compound, symmetry, system, method, remark, result
monoclinic TiMo3S5Se3, Cm, "Sb atom occupying a Se lattice site (site 2 of 3), 1/6 substitution", HSE06, doubtful: it includes the strain energy of another functional's geometry, ΔE_sub 2.23 eV
rhombohedral ordered In0.25Al0.75P0.25As0.75, R3m, "(11-20) surface, t_film = 6.1 Å", HSE06, -, nearest-neighbor distance averaged over all atoms 2.423 Å; height difference between the highest and lowest nuclei in the film 4.608 Å; minimum interatomic distance 2.318 Å
Sc2In3Ga3N8, P3m1, "Si substituting for Ga (site 1 of 3), 1 in 12", r2SCAN, doubtful, ΔE_sub -0.34 eV
monoclinic ordered Cd0.75Zn0.25S0.75Se0.25, Cm, "(010) surface, t_film = 4.1 Å", optB88-vdW, -, ionization potential 6.32 eV
orthorhombic ordered CsAuI0.75Br2.25, Amm2, -, SCAN, doubtful: it includes the strain energy of another functional's geometry, enthalpy of mixing ΔH_mix from the I4/mmm end members CsAuBr3 and CsAuI3 -4.493 meV per atom
tetragonal La2Cu2O5, P42/m, "Hf atom occupying a La lattice site, 1/8 substitution", r2SCAN+SOC, -, mean density of states in a window of roughly ±0.4 eV centred on EF 0.355 states/eV per atom
cubic V, Im-3m, "substitutional W atom, 1/32 substitution", PBEsol, -, mean density of states in a window of roughly ±0.4 eV centred on EF 1.554 states/eV per atom
tetragonal WGeSi, P4mm, -, PBEsol, -, mean density of states in a window of roughly ±0.4 eV centred on EF 0.203 states/eV per atom